Compound & Space group & Method & Conduction-band effective mass [m0] \\
\hline
La2CuInSe5 & Pnma & r2SCAN meta-GGA & 0.37 \\
Bi3OsO7 & P21 & r2SCAN meta-GGA & 1.10 \\
KTl2PuF6 & C2/m & r2SCAN meta-GGA & 0.57 \\
Rb3Lu(AsO4)2 & P-3m1 & r2SCAN meta-GGA & 0.44 \\